Simulation summary

BeTiScSi2 (space group P4/mbm, No. 127) / r²SCAN / shear modulus: 92 GPa / Young's modulus: 220 GPa